{"compound": "Y8Ge3PS4", "space_group": "R-3m, #166", "method": "r²SCAN", "average Bader charge of Y [e]": 1.79, "average Bader charge of Ge [e]": -2.05, "average Bader charge of P [e]": -1.95, "average Bader charge of S [e]": -1.55}
{"compound": "intermetallic Co2FeGa", "space_group": "P4/mmm, #123", "method": "r²SCAN", "average Bader charge of Co [e]": -0.27, "average Bader charge of Fe [e]": 0.34, "average Bader charge of Ga [e]": 0.20}
{"compound": "lanthanum rhodium germanide La3RhGe", "space_group": "Pnma, #62", "method": "r²SCAN", "average Bader charge of La [e]": 1.19, "average Bader charge of Rh [e]": -1.74, "average Bader charge of Ge [e]": -1.83}
{"compound": "intermetallic Sr2IrCuIn4", "space_group": "Amm2, #38", "method": "r²SCAN", "average Bader charge of Sr [e]": 1.35, "average Bader charge of Ir [e]": -1.50, "average Bader charge of Cu [e]": -0.71, "average Bader charge of In [e]": -0.12}